Relaxed structures from a DFT study of RuCp2 adsorbed on amorphous SiO2 with 4.1 Si-CH3 per nm²

They can include metastable forms and reference structures, such as a clean host or a free molecule. Learned potentials proposed many of the starting structures, and made any amorphous part.

A slab (C16H34O54RuSi29), relaxed in r2SCAN+rVV10 with the first 34 atoms held:
134
Lattice="12.0481 0 0 -0.1842 12.0409 0 0 0 32" pbc="T T F"
H 6.495 8.504 5
H 1.397 2.37 5.221
H 5.891 4.253 5.189
H 11.44 11.547 5.236
O 0.269 11.591 5.618
O 0.771 2.226 5.933
O 8.161 3.645 6.092
H 10.633 4.226 6.212
Si 6.606 3.958 6.436
Si 6.571 8.685 6.449
Si 0.771 0.764 6.654
O 7.192 10.182 6.744
H 2.94 4.14 6.884
Si 9.444 3.98 7.027
O 5.941 2.668 7.147
O 7.549 7.546 7.092
O 5.076 8.57 7.086
O 2.237 0.405 7.21
O 6.488 5.182 7.481
O 9.145 0.083 7.704
O 11.695 0.874 7.784
O 9.067 5.368 7.81
O 3.884 10.753 7.875
O 9.703 2.679 7.951
Si 7.654 6.183 7.968
Si 7.948 10.878 8
Si 3.326 0.06 8.346
Si 10.2 1.178 8.301
Si 4.285 9.267 8.312
O 8.806 9.659 8.647
O 2.967 8.441 8.835
O 6.863 11.426 9.101
O 5.329 9.28 9.562
O 2.308 11.819 9.685
Si 2.992 4.306 8.337
O 2.978 5.899 8.483
O 4.469 1.166 8.661
Si 5.356 2.521 8.667
O 4.364 3.747 8.984
O 1.777 3.628 9.178
O 7.325 6.459 9.524
Si 2.846 7.032 9.598
O 6.513 2.634 9.817
O 10.329 1.086 9.903
Si 9.229 9.482 10.201
O 1.423 6.821 10.352
O 10.715 10.032 10.42
O 11.709 3.263 10.593
O 4.148 7.027 10.581
Si 1.28 3.341 10.696
O 9.039 7.974 10.718
Si 7.109 11.451 10.708
O 9.019 3.133 10.849
Si 10.443 2.323 10.948
Si 4.977 8.399 10.915
Si 7.565 2.408 11.034
Si 7.698 7.089 10.961
Si 2.03 0.325 11.13
O 7.911 0.841 11.059
O 8.22 10.365 11.092
O 1.983 1.959 11.224
O 0.34 11.866 11.341
O 6.421 7.965 11.514
O 1.648 4.598 11.691
Si 11.478 10.6 11.723
O 5.888 11.199 11.736
Si 1.164 6.159 11.819
O 3.955 9.249 11.839
O 8.047 5.981 12.062
O 0.383 9.366 12.148
O 2.795 11.67 12.252
O 10.755 1.754 12.419
O 11.708 6.215 12.441
O 7.038 2.711 12.547
O 1.947 7.199 12.817
O 10.435 11.164 12.846
Si 3.381 10.308 12.927
H 8.87 3.473 13.319
H 10.374 4.306 13.269
Si 1.165 8.56 13.315
Si 6.003 11.168 13.394
Si 10.319 0.615 13.49
Si 8.539 5.866 13.622
H 7.118 9.055 13.686
H 8.323 10.328 13.716
O 8.749 0.916 13.785
C 9.425 4.257 13.804
O 6.212 0.649 13.918
Si 7.359 1.779 13.889
O 2.267 9.591 13.87
O 4.573 10.639 13.938
Si 11.291 6.691 13.987
O 9.697 6.993 13.965
C 7.319 10.066 14.039
H 4.38 2.907 14.333
H 1.855 2.028 14.392
H 6.247 5.501 14.445
O 0.024 8.092 14.354
H 6.713 7.191 14.568
C 7.071 6.169 14.705
H 9.623 3.984 14.839
H 11.89 4.45 14.905
H 0.265 0.512 14.951
C 11.254 0.751 15.065
C 3.676 3.086 15.131
H 7.282 10.06 15.131
C 2.33 2.612 15.166
C 11.902 5.483 15.242
H 7.304 3.762 15.418
H 11.172 1.759 15.476
C 7.239 2.682 15.489
H 0.889 5.734 15.483
H 10.838 0.054 15.797
H 7.304 6.044 15.764
H 6.282 2.424 15.951
H 2.886 11.026 16.059
H 8.034 2.337 16.154
H 11.329 5.549 16.171
H 5.39 11.983 16.228
C 3.909 3.84 16.323
C 1.733 3.064 16.384
H 4.827 4.341 16.591
H 0.724 2.873 16.712
Ru 3.406 1.786 16.874
C 3.273 11.642 16.856
C 4.792 0.099 16.952
C 2.707 3.831 17.095
C 2.739 0.049 18.006
H 2.561 4.317 18.047
C 4.899 0.854 18.159
H 1.519 11.88 18.227
H 5.785 1.354 18.52
C 3.628 0.824 18.812
H 3.384 1.299 19.749

A slab (C16H34O54RuSi29), relaxed in r2SCAN+rVV10 with the first 34 atoms held:
134
Lattice="12.0481 0 0 -0.1842 12.0409 0 0 0 32" pbc="T T F"
H 6.495 8.504 5
H 1.397 2.37 5.221
H 5.891 4.253 5.189
H 11.44 11.547 5.236
O 0.269 11.591 5.618
O 0.771 2.226 5.933
O 8.161 3.645 6.092
H 10.633 4.226 6.212
Si 6.606 3.958 6.436
Si 6.571 8.685 6.449
Si 0.771 0.764 6.654
O 7.192 10.182 6.744
H 2.94 4.14 6.884
Si 9.444 3.98 7.027
O 5.941 2.668 7.147
O 7.549 7.546 7.092
O 5.076 8.57 7.086
O 2.237 0.405 7.21
O 6.488 5.182 7.481
O 9.145 0.083 7.704
O 11.695 0.874 7.784
O 9.067 5.368 7.81
O 3.884 10.753 7.875
O 9.703 2.679 7.951
Si 7.654 6.183 7.968
Si 7.948 10.878 8
Si 3.326 0.06 8.346
Si 10.2 1.178 8.301
Si 4.285 9.267 8.312
O 8.806 9.659 8.647
O 2.967 8.441 8.835
O 6.863 11.426 9.101
O 5.329 9.28 9.562
O 2.308 11.819 9.685
Si 2.994 4.305 8.335
O 2.982 5.899 8.479
O 4.468 1.166 8.659
Si 5.354 2.52 8.664
O 4.365 3.747 8.984
O 1.778 3.625 9.169
O 7.334 6.453 9.529
Si 2.846 7.03 9.594
O 6.514 2.627 9.806
O 10.333 1.092 9.902
Si 9.226 9.489 10.204
O 1.419 6.816 10.341
O 10.704 10.052 10.447
O 11.71 3.275 10.582
O 4.147 7.026 10.578
Si 1.282 3.338 10.688
O 9.046 7.977 10.714
Si 7.105 11.457 10.71
O 9.013 3.147 10.824
Si 10.438 2.341 10.933
Si 4.983 8.393 10.912
Si 7.567 2.41 11.02
Si 7.709 7.089 10.963
Si 2.029 0.32 11.133
O 7.92 0.843 11.057
O 8.205 10.359 11.094
O 1.978 1.954 11.215
O 0.344 11.856 11.362
O 6.425 7.958 11.511
O 1.663 4.594 11.679
O 5.884 11.217 11.741
Si 1.173 6.153 11.809
O 3.971 9.244 11.845
Si 11.456 10.616 11.76
O 8.073 6 12.078
O 0.326 9.362 12.21
O 2.802 11.664 12.247
O 10.732 1.787 12.409
O 7.032 2.724 12.525
O 11.728 6.191 12.455
O 1.958 7.204 12.794
Si 3.388 10.304 12.926
O 10.417 11.209 12.872
H 8.848 3.492 13.309
H 10.364 4.296 13.292
Si 1.167 8.547 13.328
Si 5.999 11.187 13.402
Si 10.311 0.669 13.507
Si 8.558 5.883 13.64
H 7.147 9.089 13.643
H 8.327 10.381 13.745
O 8.741 0.967 13.821
C 9.41 4.256 13.817
O 6.203 0.67 13.919
Si 7.338 1.815 13.883
O 2.275 9.579 13.863
O 4.571 10.651 13.943
Si 11.332 6.641 14.014
O 9.744 6.973 14.002
C 7.323 10.09 14.038
H 6.239 5.628 14.438
O 0.08 8.028 14.402
H 6.806 7.285 14.6
H 3.917 1.208 14.731
C 7.098 6.24 14.718
H 0.327 0.81 14.814
H 9.592 3.963 14.849
H 11.95 4.373 14.876
C 11.307 0.861 15.033
H 7.265 10.045 15.129
C 11.942 5.397 15.244
H 7.203 3.844 15.33
C 7.149 2.768 15.447
H 11.114 1.821 15.516
H 0.918 5.667 15.511
C 3.322 1.257 15.63
H 11.082 0.07 15.752
H 7.315 6.08 15.776
H 2.254 11.244 15.757
H 6.179 2.512 15.883
C 2.542 0.192 16.176
H 7.92 2.465 16.16
H 11.351 5.425 16.163
H 3.661 3.349 16.358
C 3.196 2.385 16.498
H 6.773 0.106 16.638
C 1.929 0.665 17.378
C 6.173 0.097 17.535
H 5.07 10.097 17.501
Ru 4.089 0.72 17.601
C 2.335 2.02 17.579
H 1.274 0.098 18.021
C 5.186 11.05 17.994
H 6.526 2.132 18.41
H 2.041 2.656 18.399
C 6.038 1.171 18.47
C 4.554 11.451 19.211
C 5.151 0.745 19.505
H 3.883 10.85 19.805
H 4.85 1.329 20.361
